Simulation summary

Calculations on monoclinic FeGd4O4Se4 in No. 12 with r²SCAN yield a g(EF) of 0.18 per eV per atom.
Calculations on tetragonal Sn2AgPdLa in No. 119 with r²SCAN yield a bare Drude plasma energy of 5.14 eV, a lowest principal unscreened plasma frequency of 4.59 eV, a lowest plasmon energy of 12.16 eV, a solar absorptance at zero transmittance of 46 %, a fraction of daylight transmitted by a 10-nm-thick film of 33 % and a spectral width of the hyperbolic regime of 0.00 eV.
With r²SCAN, we obtain for the 119Sn Mössbauer spectrum of MgNiRuSn in F-43m a δ(Sn) relative to CaSnO3 or SnO2 of 1.23 mm/s and a Sn quadrupole splitting of 0.00 mm/s.
With r²SCAN, we obtain for trigonal Pu2AcRb3O9 in No. 164 a calculated Eg (direct) of 0.81 eV and a calculated band gap with SOC of 0.57 eV.
With r²SCAN, we obtain for cubic ZnAuCuMn in No. 216 a g(EF) of 0.35 per eV per atom.
With r²SCAN, we obtain for tetragonal Ga5Hf2 in No. 127 a real permittivity ε′ at 633 nm of -1.8 and an Im(ε) at 633 nm of 24.
With r²SCAN, we obtain for hexagonal Sn3Ti10Sb3 in No. 189 a Curie temperature of 70 K, a MFA critical temperature Tc of 101 K, a paramagnetic Curie temperature θp of 101 K and a total magnon bandwidth W_mag of 106 meV.
Calculations on tetragonal TiRb3OF5 in No. 107 with r²SCAN yield an avg. Bader charge (Rb) of 0.91 e, an avg. Bader charge (Ti) of 2.40 e, an avg. Bader charge (O) of -1.12 e and an avg. Bader charge (F) of -0.80 e.
Calculations on cubic AuPtHf6 in No. 200 with r²SCAN yield an electronic density of states N(EF) with SO coupling of 0.90 per eV per atom.
Calculations on monoclinic Ni2B in No. 12 with r²SCAN yield a real permittivity ε′ at 633 nm of -5.5 and an Im(ε) at 633 nm of 21.
With r²SCAN, we obtain for orthorhombic Nb8HfB12 in No. 71 a g(EF) of 0.24 per eV per atom.
With r²SCAN, we obtain for orthorhombic IrRh5Ti2 in No. 38 an interband ε2 averaged over 800–2500 nm of 40.